Simulation summary

Q: What does DFT-HSE06 give for CuAl2SiBS7 in P31?
A: The calculated direct band gap is 2.65 eV.

Task: estimate the r²SCAN+rVV10 result for Nb(110) on TiO2-ended BaTiO3(001) (cubic perovskite structure).
Answer: interfacial distance 1.81 Å

Task: estimate the DFT-r2SCAN result for an Au/a-SiO2 stack (remark: a learned potential made the glass).
Answer: effective work function (EWF) 4.90 eV, work function Φ of the detached electrode 5.15 eV and W_sep (unrelaxed) 0.06 J/m²

Task: estimate the a dielectric-dependent hybrid + SOC result for the KNbO3/CaSnO3 heterojunction on KTa0.25Nb0.75O3(001) (remark: this method failed a lab check: barrier for electrons).
Answer: conduction band offset ΔEc (positive if lower in KNbO3) 1.10 eV

Q: What does r²SCAN+rVV10 give for Cu3Sn(100)/Li3Sb(111) (remark: this method failed a lab check: work of separation)?
A: The ideal work of separation (W_sep) is 0.870 J/m².

Task: estimate the r²SCAN+rVV10 result for a vertical In2Se3-tet/WSe2 heterostructure of monolayers.
Answer: E_bind 14.5 meV/Å^2, interlayer distance 3.52 Å and interface dipole potential step 0.0176 eV

Q: What does r²SCAN+rVV10 with HSE06 band edges give for Fd-3m MgCu2(111) on Fm-3m NaBr(100) (remark: this method failed a lab check: a barrier's change between two metals on one substrate)?
A: The n-type Schottky barrier height is 1.65 eV and the p-type Schottky barrier height is 3.69 eV.

Q: What does r²SCAN+rVV10 give for P6/mmm LaZn5(10-10) on Fd-3m Ge(110)?
A: The shortest distance across the interface is 2.50 Å and the interfacial dipole energy is -0.746 eV.

Task: estimate the r²SCAN+rVV10 result for CaTe(100)/Y6WO12(11-20).
Answer: ideal work of separation (W_sep) 0.948 J/m², shortest distance across the interface 2.24 Å and interfacial dipole energy 2.11 eV

Task: estimate the r²SCAN+rVV10 result for Fm-3m MgO(100) on I4/mmm BaO2(001).
Answer: ideal work of separation (W_sep) 0.472 J/m², shortest distance across the interface 2.44 Å and interfacial dipole energy 0.201 eV

Task: estimate the DFT-r2SCAN result for YNaC3 in Pmmn.
Answer: first-step mass gain due to Mg uptake 241.6 %

Task: estimate the r²SCAN+rVV10 result for I4/mcm Ni2B(110) on P21/c HfO2(11-1) (remark: this method failed a lab check: work of separation).
Answer: ideal work of separation (W_sep) 1.80 J/m²

Task: estimate the r²SCAN+rVV10 result for the Ni(001)/LaAlO3(10−10) interface.
Answer: interfacial distance 1.49 Å

Task: estimate the r²SCAN+rVV10 result for KBr(100)/FeSe2(010).
Answer: ideal work of separation (W_sep) 0.319 J/m², shortest distance across the interface 3.11 Å and interfacial dipole energy -1.35 eV

Q: What does r²SCAN+rVV10 with HSE06 band edges give for SrS(100)/NbRuSb(100)?
A: The valence band offset ΔEv (positive if lower in NbRuSb) is -2.57 eV and the conduction band offset ΔEc (positive if lower in NbRuSb) is -0.145 eV.

Q: What does r²SCAN+rVV10 with HSE06 band edges give for hexagonal Co(0001) on B(10-11) (remark: this method failed a lab check: a barrier's change between two metals on one substrate)?
A: The n-type Schottky barrier height is 1.57 eV and the p-type Schottky barrier height is 0.483 eV.